Relaxed structures from a DFT study of a free-standing (-111) film of 6 cation layers cut from monoclinic (P21/c) Hf0.5Zr0.5O2; Hf and Zr in alternate planes, 2×1 cell, bare, doped with 1 Si for Hf per 88 Å² cell

They can include metastable forms, forms that only their symmetry keeps from distorting, and reference structures, such as a clean host or a free molecule. Many lattices were held, and may come from another functional. Learned potentials proposed many of the starting structures, and made any amorphous part.

A film (23 Hf, 96 O, 1 Si and 24 Zr atoms), relaxed in r2SCAN+rVV10:
144
Lattice="13.4523 0 0 3.2387 6.5365 0 0 0 32.3" pbc="T T F"
O 8.435 4.424 7.012
O 15.157 4.44 7.02
O 5.477 3.611 7.459
O 12.226 3.585 7.475
O 0.196 0.301 7.576
O 6.922 0.291 7.558
Zr 3.462 4.566 7.885
Zr 10.185 4.563 7.882
O 3.328 2.451 7.962
O 10.067 2.452 8.004
O 3.936 0.069 8.115
O 10.679 0.07 8.154
Hf 5.312 1.667 8.176
Hf 12.05 1.662 8.224
Zr 8.73 0.953 8.445
Zr 2.005 0.954 8.458
Hf 7.06 4.567 8.457
Hf 13.794 4.557 8.467
O 7.264 2.417 8.961
O 14.007 2.409 9.015
O 11.827 5.51 9.143
O 5.084 5.517 9.17
O 8.977 4.743 9.479
O 15.722 4.705 9.497
O 5.057 1.891 10.14
O 11.823 1.898 10.2
O 2.308 1.208 10.548
O 9.017 1.212 10.526
O 13.54 4.321 10.747
O 6.809 4.364 10.726
Zr 13.763 2.149 11.101
Zr 7.026 2.156 11.058
O 0.132 0.119 11.277
O 6.87 0.111 11.257
Hf 5.309 5.712 11.329
Hf 12.043 5.696 11.3
O 10.715 4.143 11.491
Zr 8.789 5.082 11.481
Zr 15.504 5.064 11.494
O 4.015 4.148 11.573
Hf 3.796 2.138 11.777
Hf 10.471 2.142 11.766
O 14.04 6.492 12.022
O 7.29 6.486 12.126
O 8.538 3.078 12.232
O 1.836 3.026 12.286
O 5.716 2.311 12.626
O 12.368 2.451 12.778
O 11.855 5.962 13.298
O 5.087 6.131 13.342
O 10.065 1.731 13.741
O 15.81 5.289 13.689
O 9.132 5.225 13.75
O 3.57 1.922 13.905
Zr 7.052 6.208 14.247
Zr 13.856 6.332 14.21
Si 12.606 2.966 14.344
O 13.635 4.236 14.313
Hf 8.861 3.224 14.432
O 6.901 4.189 14.421
Zr 2.124 3.324 14.521
O 7.497 1.701 14.655
O 13.899 1.888 14.709
Zr 5.563 2.632 14.656
Hf 3.768 6.282 14.944
Hf 10.61 6.255 14.852
O 11.194 3.6 15.04
O 4.099 4.083 15.252
O 5.355 0.614 15.403
O 12.051 0.417 15.545
O 2.47 0.043 15.754
O 12.511 6.355 15.763
O 8.791 3.557 16.405
O 1.932 3.554 16.503
O 5.912 2.832 16.843
O 10.367 5.879 16.94
O 12.631 2.801 17.054
O 3.669 5.956 17.081
Zr 10.718 3.667 17.336
Zr 3.906 3.757 17.418
Hf 5.662 0.803 17.598
Hf 12.37 0.815 17.638
O 3.756 1.716 17.572
O 10.433 1.675 17.597
Zr 9.135 0.109 17.787
Zr 2.407 0.158 17.817
O 7.593 5.754 17.751
O 14.301 5.754 17.918
Hf 7.452 3.746 18.024
Hf 14.106 3.745 18.126
O 7.619 1.521 18.335
O 0.934 1.543 18.43
O 5.454 4.674 18.581
O 12.119 4.695 18.626
O 9.354 3.879 18.905
O 2.611 3.88 18.975
O 5.475 1.079 19.624
O 12.206 1.097 19.68
O 2.679 0.384 20.022
O 9.376 0.409 20.029
O 7.178 3.492 20.148
O 13.879 3.498 20.235
Zr 0.686 1.285 20.537
Zr 7.413 1.295 20.499
O 3.752 5.799 20.7
O 10.457 5.813 20.702
Hf 5.682 4.891 20.781
Hf 12.39 4.913 20.799
O 4.382 3.31 21.021
O 11.092 3.323 21.033
Zr 2.408 4.277 21.004
Zr 9.143 4.265 20.958
Hf 4.185 1.279 21.216
Hf 10.9 1.283 21.23
O 7.611 5.629 21.534
O 14.334 5.654 21.553
O 2.207 2.215 21.773
O 8.913 2.225 21.767
O 6.13 1.513 22.13
O 12.847 1.513 22.164
O 5.433 5.233 22.779
O 12.153 5.238 22.794
O 2.645 4.459 23.131
O 9.365 4.464 23.118
O 3.937 1.034 23.317
O 10.651 1.041 23.337
Hf 2.48 2.473 23.825
Hf 9.199 2.482 23.818
Zr 7.355 5.409 23.862
Zr 14.07 5.415 23.887
Zr 5.901 1.763 24.118
Zr 12.622 1.767 24.138
O 7.294 3.342 24.178
O 14.028 3.343 24.19
O 1.18 0.949 24.29
O 7.899 0.953 24.283
Hf 4.23 5.388 24.365
Hf 10.941 5.387 24.369
O 4.236 3.174 24.737
O 10.952 3.186 24.742
O 8.987 6.352 24.846
O 15.716 6.351 24.853
O 5.988 5.494 25.274
O 12.702 5.497 25.288

A film (23 Hf, 96 O, 1 Si and 24 Zr atoms), relaxed in r2SCAN+rVV10:
144
Lattice="13.4523 0 0 3.2387 6.5365 0 0 0 32.2" pbc="T T F"
O 8.453 4.388 7.003
O 15.189 4.383 7.001
O 12.24 3.544 7.445
O 5.507 3.55 7.445
O 6.947 0.224 7.543
O 0.231 0.215 7.55
O 3.357 2.369 7.904
O 10.083 2.37 7.887
Zr 3.494 4.497 7.869
Zr 10.209 4.496 7.868
O 10.706 0.001 8.15
O 3.983 0.001 8.163
Hf 5.341 1.604 8.163
Hf 12.072 1.6 8.156
Zr 2.036 0.886 8.437
Zr 8.756 0.896 8.416
Hf 13.822 4.49 8.443
Hf 7.089 4.493 8.452
O 14.028 2.346 8.947
O 7.291 2.352 8.943
O 11.841 5.451 9.136
O 5.118 5.444 9.164
O 2.307 4.607 9.487
O 9.024 4.597 9.488
O 5.085 1.875 10.123
O 11.813 1.869 10.11
O 2.335 1.156 10.519
O 9.047 1.176 10.5
O 6.841 4.294 10.727
O 13.565 4.288 10.716
Zr 7.065 2.102 11.044
Zr 13.789 2.101 11.048
O 0.172 0.047 11.226
O 6.876 0.051 11.179
Hf 5.341 5.655 11.315
Hf 12.058 5.659 11.265
Zr 8.795 5.036 11.483
Zr 15.537 5.024 11.475
O 4.046 4.1 11.597
O 10.755 4.113 11.574
Hf 10.532 2.101 11.734
Hf 3.814 2.079 11.75
O 14.018 6.451 12.03
O 7.287 6.439 12.093
O 1.865 2.993 12.245
O 8.572 3.003 12.265
O 5.746 2.224 12.613
O 12.454 2.245 12.587
O 11.837 6.06 13.28
O 5.152 6.007 13.369
O 9.041 5.279 13.702
O 15.778 5.272 13.683
O 10.297 1.883 13.85
O 3.57 1.835 13.869
Zr 13.795 6.199 14.167
O 13.619 4.163 14.339
Zr 7.034 6.193 14.273
Hf 2.093 3.251 14.445
O 6.879 4.164 14.404
Hf 8.824 3.276 14.461
O 14.234 1.681 14.633
Zr 5.562 2.593 14.606
Zr 12.302 2.609 14.598
O 7.527 1.704 14.737
Hf 3.798 6.21 14.906
Hf 10.559 6.213 14.872
O 4.078 3.975 15.156
O 10.806 4.017 15.215
O 5.344 0.609 15.404
O 12.044 0.64 15.35
O 12.495 6.331 15.746
O 5.686 6.41 16.007
O 1.893 3.499 16.429
O 8.621 3.667 16.444
O 3.281 5.759 16.831
O 12.628 2.809 16.854
O 5.785 2.888 16.899
O 10.329 5.999 17.006
Zr 3.839 3.817 17.323
Zr 10.597 3.76 17.354
Hf 12.392 0.774 17.531
O 10.419 1.739 17.48
Zr 5.623 0.882 17.61
O 3.599 1.659 17.562
Si 2.619 0.228 17.706
Zr 9.081 0.202 17.74
O 14.247 5.803 17.827
O 7.45 5.914 17.824
Hf 14.092 3.821 17.977
Hf 7.318 3.872 17.991
O 1.101 1.146 18.166
O 7.618 1.65 18.326
O 5.35 5.048 18.384
O 12.1 4.722 18.526
O 2.545 3.927 18.88
O 9.251 4.022 18.873
O 12.261 1.185 19.516
O 5.48 1.147 19.619
O 9.387 0.46 19.942
O 2.715 0.471 19.972
O 13.861 3.481 20.067
O 7.078 3.594 20.079
Zr 0.758 1.303 20.355
Zr 7.414 1.375 20.452
O 10.474 5.885 20.643
Hf 12.395 4.949 20.693
Hf 5.653 5.015 20.691
O 3.721 5.867 20.664
O 4.363 3.392 20.864
O 11.08 3.376 20.904
Zr 2.399 4.311 20.903
Zr 9.114 4.368 20.906
Hf 10.94 1.35 21.1
Hf 4.174 1.365 21.172
O 14.327 5.679 21.416
O 7.612 5.712 21.489
O 2.2 2.281 21.697
O 8.909 2.317 21.664
O 12.869 1.558 22.016
O 6.126 1.621 22.083
O 5.438 5.267 22.702
O 12.162 5.26 22.694
O 2.639 4.516 23.041
O 9.371 4.525 23.045
O 10.656 1.093 23.187
O 3.934 1.103 23.267
Hf 9.21 2.536 23.72
Hf 2.473 2.538 23.752
Zr 7.351 5.47 23.806
Zr 14.073 5.47 23.776
Zr 12.633 1.818 23.992
Zr 5.909 1.829 24.062
O 7.319 3.401 24.142
O 14.022 3.402 24.094
O 1.176 1.006 24.185
O 7.912 1 24.164
Hf 4.22 5.445 24.274
Hf 10.952 5.441 24.275
O 10.966 3.225 24.631
O 4.229 3.25 24.666
O 15.709 6.416 24.74
O 8.999 6.412 24.774
O 5.975 5.564 25.199
O 12.714 5.561 25.186
